Mg$_{4}$CdZnSe$_{6}$ (No. 10), neutral $\mathrm{Cu_{i}}$, 48-atom supercell, referenced to the pure elements by DFT (r2SCAN) (remark: doubtful) → defect formation enthalpy ΔH$_{f}$ 1.04 eV